DFT results

Er2Fe12P7 (Pm, No. 6) by r2SCAN meta-GGA (remark: metallic, and in good metals electrons carry most of the heat) -> bulk over shear modulus 1.55, longitudinal sound speed 5.46 km/s, transverse sound speed 3.22 km/s, mean sound speed 3.56 km/s, Debye temperature 455 K, minimum lattice thermal conductivity 1.2 W/(m K)
NaAg2SbS4 (I-42m, No. 121) by r2SCAN+rVV10 -> distance to the next valence band 0.10 eV